Simulation summary

formula & system & method & remark & Fermi contact term for ³⁵Cl [MHz] & anisotropic ³⁵Cl hyperfine parameter b (A∥ = a + 2b) [MHz] \\
\hline
4H-SiC & (O_i–Cl_C) defect complex, 4H polytype, charge 0, spin 1/2, on the quasi-cubic site of C, about Cs symmetry, nucleus: Cl with 2 Si at 2.10 to 2.21 Å and 1 O at 2.29 Å, part of the defect, 2.21 Å from the atom with the most spin & r2SCAN on HSE06 geometries & the isotropic part lacks core polarization; in a test radical the isotropic part was over 25% off the all-electron value & 76.1 & 0.45 \\
AlN & Cl_N defect, charge -1, spin 1/2, about Cs symmetry, nucleus: Cl with 4 Al at 2.10 to 2.36 Å, part of the defect, 2.31 Å from the atom with the most spin & HSE & the isotropic part lacks core polarization; in a test radical the isotropic part was over 25% off the all-electron value & -0.54 & 6.56 \\